* P4SeS (P-1): r2SCAN+D4+SOC (remark: doubtful: it includes the strain energy of another functional's geometry) mixing enthalpy with respect to C2/m P$_2$Se and C2/m P$_2$S -1.765 meV atom⁻¹